{"compound": "Al(NH2)2(NH3)-NHAl(NH2)2(NH3) cluster model of AlN at the second transition state of Al–N cleavage by HF(aq) with H3O⁺(aq)", "system": "3 further explicit waters, etchant at 1 mol/L, its parts already together, a path on which the metal first binds the new group; at this point: Al-N breaks", "method": "B3LYP-D4/C-PCM", "Al–N distance to the leaving group [Å]": 3.179, "unsigned wavenumber of the imaginary mode [cm-1]": 117}
{"compound": "intermediate 2 of the F⁻-induced Al-N bond cleavage of Al(NH2)2(NH3)-NHAl(NH2)2(NH3), a cluster model of AlN, in water", "system": "3 further explicit waters, etchant at 1 mol/L, a path on which the metal first binds the new group; at this point: with the bond whole and a new group other than water on the metal", "method": "B3LYP-D4/C-PCM", "Al–N distance to the leaving group [Å]": 2.077}